Computed values

* Ti$_{3}$GeO$_{8}$ [P-4m2], neutral V$_{Ge}$ defect, pure-element reservoirs, 48-atom supercell: PBEsol formation enthalpy 11.41 eV
* V$_{7}$Ni [Im-3m], neutral Vac$_{V}$ defect (next to 2 Ni and 6 V), Ni-rich limit, 32-atom supercell: r2SCAN formation enthalpy 2.82 eV